We ran rSCAN on a sheet of SnI2 and found that its lowest optical phonon at the zone centre (negative if imaginary) is 58.65 cm⁻¹.